RPBE//rev-vdW-DF2 predicts that NH2NH/Ir(211) precovered with hfac at a density of 1.6 nm⁻² (1.82 nm² cell, hfac: hexafluoroacetylacetonate) (remark: the same calculation in rev-vdW-DF2 missed its lab check on clean surfaces; the clean surface's cell may differ in width) has a change in adsorption energy from the clean surface (positive if weaker) of -0.41 eV.
RPBE//rev-vdW-DF2 gives CH3CH2OH adsorbed on Rh(111) precovered with 2.5 Me-amd per nm² (1.57 nm² cell, Me-amd: N,N'-dimethylacetamidinate) (remark: the same calculation in rev-vdW-DF2 missed its lab check on clean surfaces; the clean surface's cell may differ in width; it binds differently on the clean surface) a change in adsorption energy from the clean surface (positive if weaker) of 0.27 eV.
rev-vdW-DF2 gives the Al(CH3)3 adsorbate on the Mo(110) slab with a pre-existing adlayer of 2.3 Cp rings/nm² (1.75 nm² surface supercell) (remark: this method missed its lab check on clean surfaces; an adsorbed state may be short-lived; it may split as it lands; the clean surface's cell may differ in width) a change in adsorption energy from the clean surface (positive if weaker) of 0.22 eV.
optB88-vdW//rev-vdW-DF2 gives N2 on the Ru(0001) surface at a 2,3-dimethyl-1,3-butadiene precoverage of 1.3 molecules nm⁻² (1.59 nm² cell, dmbd: 2,3-dimethylbutadiene) (remark: the same calculation in rev-vdW-DF2 missed its lab check on clean surfaces; the clean surface's cell may differ in width) a change in adsorption energy from the clean surface (positive if weaker) of -0.02 eV.
optB88-vdW//rev-vdW-DF2 gives SiH4 adsorbed on Si-terminated TaSi2(10-12) precovered with 6.5 I per nm² (1.53 nm² cell) (remark: the same calculation in rev-vdW-DF2 missed its lab check on clean surfaces; the surface itself rearranges; an adsorbed state may be short-lived; the search may have missed a lower arrangement of the layer; the clean surface was searched harder than the layer; it binds differently on the clean surface) a change in adsorption energy from the clean surface (positive if weaker) of 0.42 eV.
RPBE//rev-vdW-DF2 gives SiH2I2 adsorbed on Si-terminated CoSi2(111) precovered with 0.7 iPr-dad per nm² (1.49 nm² cell, iPr-dad: 1,4-diisopropyl-1,4-diazabutadiene) (remark: the same calculation in rev-vdW-DF2 missed its lab check on clean surfaces; the clean surface's cell may differ in width) a change in adsorption energy from the clean surface (positive if weaker) of 0.03 eV.
optB88-vdW//rev-vdW-DF2 predicts that SiH3 adsorbed on Si-terminated tetragonal MoSi2(112) precovered with 3.6 (Cp) per nm² (1.65 nm² surface supercell) (remark: the same calculation in rev-vdW-DF2 missed its lab check on clean surfaces; the layer rearranges into a higher form than its reference, and a lower one may exist; the search may have missed a lower arrangement of the layer; the clean surface's cell may differ in width) has a change in adsorption energy from the clean surface (positive if weaker) of 0.65 eV.
RPBE//rev-vdW-DF2 gives MoCl5 adsorbed on Si-terminated Mo3Si(110) precovered with 14.8 H per nm² (1.35 nm² surface supercell) (remark: the same calculation in rev-vdW-DF2 missed its lab check on clean surfaces; the layer rearranges into a higher form than its reference, and a lower one may exist; it may split as it lands) a change in adsorption energy from the clean surface (positive if weaker) of 0.67 eV.
r²SCAN+rVV10//rev-vdW-DF2 gives AlH(CH3)2 adsorbed on Al-terminated Al3Ta(110) precovered with 8.6 CH3O per nm² (1.4 nm² cell) (remark: the same calculation in rev-vdW-DF2 missed its lab check on clean surfaces; the surface itself rearranges; the layer rearranges into a higher form than its reference, and a lower one may exist; an adsorbed state may be short-lived; the layer has a lower arrangement that the search missed; it binds differently on the clean surface) a change in adsorption energy from the clean surface (positive if weaker) of 1.52 eV.
RPBE//rev-vdW-DF2 gives SiH2I2 on Si-terminated IrSi(011) (cell axes b < a < c) pre-covered with 7.6 Si/nm² (1.57 nm² surface supercell) (remark: the same calculation in rev-vdW-DF2 missed its lab check on clean surfaces; an adsorbed state may be short-lived; it may split as it lands; it binds differently on the clean surface) a change in adsorption energy from the clean surface (positive if weaker) of 0.01 eV.
r²SCAN+rVV10//rev-vdW-DF2 gives SiH3SiHSiH3 on Me-amd-precovered Ni/Si-terminated NiSi(111) (1.9 Me-amd/nm²) (1.54 nm² cell, Me-amd: N,N'-dimethylacetamidinate) (remark: the same calculation in rev-vdW-DF2 missed its lab check on clean surfaces; the layer rearranges into a higher form than its reference, and a lower one may exist; the search may have missed a lower arrangement of the layer; the clean surface's cell may differ in width) a change in adsorption energy from the clean surface (positive if weaker) of 0.27 eV.
RPBE//rev-vdW-DF2 gives HCl adsorbed on the Ru/Si-terminated (110) facet of RuSi with CsCl-type structure at an P precoverage of 6.2 per nm² (0.97 nm² surface supercell) (remark: the same calculation in rev-vdW-DF2 missed its lab check on clean surfaces; it binds differently on the clean surface) a change in adsorption energy from the clean surface (positive if weaker) of -0.09 eV.
RPBE//rev-vdW-DF2 predicts that AlH(CH3)2* on Al/Rh-terminated RhAl(110) precovered with 15.8 Al*/nm² (1.01 nm² surface supercell) (remark: the same calculation in rev-vdW-DF2 missed its lab check on clean surfaces; a bond is so stretched that an adsorbate may be little more than its pieces; the clean surface was searched harder than the layer) has a change in adsorption energy from the clean surface (positive if weaker) of 0.86 eV.
r²SCAN+rVV10//rev-vdW-DF2 gives Al(CH3CH(CH2)CH3)3 adsorbed on Al/Sc-terminated Al3Sc(111) precovered with 3.4 N(CH3)2 per nm² (2.03 nm² surface supercell) (remark: the same calculation in rev-vdW-DF2 missed its lab check on clean surfaces; it binds differently on the clean surface) a change in adsorption energy from the clean surface (positive if weaker) of 1.11 eV.
rev-vdW-DF2 predicts that CH3 on CoSi(100) with mixed Co/Si termination and an iPr-dad precoverage of 0.6 per nm² (1.56 nm² cell, iPr-dad: 1,4-diisopropyl-1,4-diazabutadiene) (remark: this method missed its lab check on clean surfaces; the clean surface's cell may differ in width) has a change in adsorption energy from the clean surface (positive if weaker) of -0.02 eV.
r²SCAN+rVV10//rev-vdW-DF2 predicts that SiH3CH3 adsorbed on Si-terminated NbSi2(10-12) precovered with 5.2 I per nm² (1.53 nm² cell) (remark: the same calculation in rev-vdW-DF2 missed its lab check on clean surfaces; the surface itself rearranges; an adsorbed state may be short-lived; it binds differently on the clean surface) has a change in adsorption energy from the clean surface (positive if weaker) of 0.50 eV.